Simulation summary

* a-SiO<sub>2</sub> surface with an areal OH density of 4.1 × 10¹⁴ cm⁻², reaction O-H* + SiH(NMe2)3 → O-Si(NMe2)3* + H2 (first ligand exchange), computational cell spanning 1.45 nm^2: r²SCAN+rVV10 (remark: one patch of a glass that a learned potential made) highest occupied level of the slab (before the step, relative to vacuum) -8.14 eV, lowest unoccupied level of the slab (before the step, relative to vacuum) -1.94 eV, change in the cell's outward dipole (at the transition state, from the surface before the step) 0.55 e Å
* clean GaN(11-20) surface, reaction GeH4(g) → GeH3* + H* (dissociative adsorption; GeH3 goes to the Ga atom and H to the N atom) at two bonded surface atoms (bare Ga and bare N), computational cell spanning 1.14 nm^2: r²SCAN+rVV10 (remark: its k-points omit Γ, so the gap may be too wide) highest occupied level of the slab (before the step, relative to vacuum) -6.20 eV, lowest unoccupied level of the slab (before the step, relative to vacuum) -3.12 eV